When the band of the Si-O stretch of O bonded to Hf and Si (mixed with the Hf-O stretch of O bonded to Hf and Si; one mode per cell) at the reacting site after the step O-HfI3* + H → O-HfI2* + HI (earlier: HfI4 binds at O-H and loses I as HI) on low-cristobalite SiO₂(101) (single-silanol coverage: 4.9 nm⁻²) (in-plane cell area of 1.6 nm²) is calculated with r2SCAN+rVV10 (remark: the product may have lower forms), the ⟨d⟩ of the stretching bonds is 1.611 angstrom, the longitudinal interatomic force constant (Cartesian IFC) of the bond is 25.0 eV/Å² and the share of the assigned vibration in the band is 58 %.